{"compound": "the gas-phase reaction Ga(guan)3 → Ga(guan)2 + guan", "system": "guan: N,N'-diisopropyl-2-dimethylamidoguanidinato", "method": "a collision-limit estimate on r2SCAN-D4//PBE0-D3(BJ)", "remark": "not checked against measurements", "log10(k∞,max/s⁻¹) at 200 °C": -9.8, "log10(k∞,max/s⁻¹) at 300 °C": -4.2, "log10(k∞,max/s⁻¹) at 400 °C": -0.2}
{"compound": "gas-phase reaction [AlCl2(SMe)]2 → 2 AlCl2(SMe)", "method": "a collision-limit estimate on ωB97M(2)//PBE0-D3(BJ)", "remark": "not checked against measurements", "log10(k∞,max/s⁻¹) at 200 °C": -2.4, "log10(k∞,max/s⁻¹) at 300 °C": 1.4, "log10(k∞,max/s⁻¹) at 400 °C": 4.1}
{"compound": "gas-phase reaction [Al(vinyl)3]2 → 2 Al(vinyl)3", "method": "a collision-limit estimate on PBE0-D3(BJ)", "remark": "not checked against measurements", "log10(k∞,max/s⁻¹) at 200 °C": 6.2, "log10(k∞,max/s⁻¹) at 300 °C": 8.2, "log10(k∞,max/s⁻¹) at 400 °C": 9.7}
{"compound": "gas-phase reaction Cr(PF3)4 → Cr(PF3)3 + PF3", "method": "a collision-limit estimate on ωB97M-V//PBE0-D3(BJ)", "remark": "not checked against measurements; unsure, as CCSD(T) disagrees; a ground state's spin is unsure", "log10(k∞,max/s⁻¹) at 200 °C": 8.2, "log10(k∞,max/s⁻¹) at 300 °C": 10.6, "log10(k∞,max/s⁻¹) at 400 °C": 12.2}
{"compound": "gas-phase reaction FeCpCl(CO)2 → FeCl(CO)2 + Cp", "method": "a collision-limit estimate on CCSD(T)//PBE0-D3(BJ)", "remark": "not checked against measurements; a ground state's spin is unsure; a large T1 diagnostic", "log10(k∞,max/s⁻¹) at 200 °C": -15.6, "log10(k∞,max/s⁻¹) at 300 °C": -9.0, "log10(k∞,max/s⁻¹) at 400 °C": -4.5}
{"compound": "gas-phase reaction Ru(CO)4(NH3) → Ru(CO)4 + NH3", "method": "a collision-limit estimate on ωB97M-V//PBE0-D3(BJ)", "remark": "not checked against measurements", "log10(k∞,max/s⁻¹) at 200 °C": 8.1, "log10(k∞,max/s⁻¹) at 300 °C": 9.8, "log10(k∞,max/s⁻¹) at 400 °C": 11.0}
{"compound": "gas-phase reaction TaEt3 → TaEt2 + Et", "method": "a collision-limit estimate on ωB97M-V//PBE0-D3(BJ)", "remark": "not checked against measurements; a ground state's spin is unsure", "log10(k∞,max/s⁻¹) at 200 °C": -9.8, "log10(k∞,max/s⁻¹) at 300 °C": -4.7, "log10(k∞,max/s⁻¹) at 400 °C": -1.1}
{"compound": "gas-phase reaction SeH(OtBu) → SeH + OtBu", "method": "a collision-limit estimate on PBE0-D3(BJ)", "remark": "not checked against measurements", "log10(k∞,max/s⁻¹) at 200 °C": -5.3, "log10(k∞,max/s⁻¹) at 300 °C": -1.3, "log10(k∞,max/s⁻¹) at 400 °C": 1.5}